Si-for-Ga substitution at a Ga dangling bond with three N back-bonds near the interface of Si₃N₄ on polar Al₀.₂₅Ga₀.₇₅N surfaces, within Al₀.₂₅Ga₀.₇₅N at 0.6 Å from interface 1, formed by Si₃N₄ and the metal-polar (0001) surface of Al₀.₂₅Ga₀.₇₅N; HSE06 (remark: one site in one model; shallow levels aren't counted; the defect moves or rebonds away from this site); thermodynamically stable charge state for E_F at the Al₀.₂₅Ga₀.₇₅N valence band maximum 2 e; stable defect charge state at E_F = E_C of Al₀.₂₅Ga₀.₇₅N 0.00 e